Ti2Co21B6 [Fm-3m] was studied in DFT-PBE, where its formation energy equals -0.30 eV/atom.